First-principles data

Compound	Space group	Case	Method	Remark	Result
CdMn₃Se₂Te₂	No. 160	external pressure of 2 GPa	vdW-DF-C09	not the ground state	maximum local spin moment 4.723 μB
Cd₃N	No. 187	-	RPA@PBEsol	doubtful: it includes the strain energy of another functional's geometry	formation energy from the elements 0.52 eV/atom
Ca2LaRuO6	C2/m	-	r2SCAN	-	hole effective mass (harmonic mean over directions) 3.200 m0; maximum local spin moment 2.120 μB
Sc₃CoAg₂	No. 123	-	MACE-MPA-0 (machine-learned potential)	-	lowest q = 0 optical phonon frequency ν_opt (minus sign if imaginary) 69.36 cm^-1
Fr2Pd2Br3Cl3	R-3m	-	PBEsol	doubtful: a missing or small moment may come from starting with too little spin, or none	calculated energy band gap 0.00 eV
Hf₂Ni₃Si₄	No. 164	-	r2SCAN	-	mass per unit volume 7.889 g cm⁻³; mean NN distance 2.329 Å; unit-cell edge length a 3.825 Å; c 10.72 Å; average distance from the Hf site to its 3 nearest neighbors 2.500 Å
BaCaCuZn₄Ge₃	No. 115	-	r2SCAN	-	volume per atom 19.7 Å3/atom
Hf₄BP₃	No. 221	-	LDA	doubtful: it includes the strain energy of another functional's geometry	formation energy from the elements -1.11 eV/atom
Nb₈Fe	No. 69	external pressure of 4 GPa	MACE-MPA-0 (machine-learned potential)	-	volume per atom 17.1 Å3/atom
LaH2Cl	R-3m	-	PET-OMAD-S+D3(BJ) (machine-learned potential)	without LO-TO splitting	highest-frequency Γ mode without LO–TO splitting 1096 cm^-1
InB₃N₄	No. 38	+0.75% (010) biaxial strain	PBEsol	doubtful: two programs disagree under PBEsol	electron band mass 0.91 m0
ordered InP₀.₅As₀.₅	No. 164	-	PBEsol	-	volume per atom 21.8 Å3/atom
ScB₆As₇	No. 146	-	GFN1-xTB (tight binding)	-	bulk modulus 148 GPa
La₂Ni₄AlSi₃	No. 115	-	PBEsol+SOC	-	electronic DOS in a window of about ±0.2 eV centered on the Fermi energy 0.720 states/eV per atom
ZrNbMo₂Cr₄C₄	No. 107	-	HISS	-	calculated energy band gap 0.00 eV
Al₄N₂AsSb	No. 25	-1% (100) biaxial strain	PET-OMAD-S (machine-learned potential)	doubtful: it relaxed to a cell whose proportions differ from the given one's by over 8%	strain energy per atom 0.871 meV per atom; half-trace of the in-plane stress tensor (compression negative) -0.912 GPa
strontium cobalt tungstate	No. 225	-	r2SCAN	-	net spin moment 0.30 μB per atom
Ni3AgSb2Bi	Cm	+1.5% uniaxial strain along [001]	PET-MAD-S 1.6 (machine-learned potential)	-	volume per atom 18.4 Å3/atom
C₁₂Cl₈N₄S₂	No. 12	-	rVV10	-	formation energy from the elements 0.19 eV/atom
HfWSe₄	No. 10	-	HSE06	doubtful: it includes the strain energy of another functional's geometry	formation energy from the elements -0.80 eV/atom
CrAlF6	R-3	-	RS-DDH	-	net spin moment 0.38 μB per atom
Li₂TaO₃	No. 12	ordered, space group Imm2	SCAN+rVV10	-	electronic DOS in a window of about ±0.4 eV centered on the Fermi energy 0.172 states/eV per atom
Co₉AgSn₂	No. 164	-	HSE06	-	calculated energy band gap 0.00 eV
SnPtO4	I41md	-	r2SCAN	-	volume per atom 11.6 Å3/atom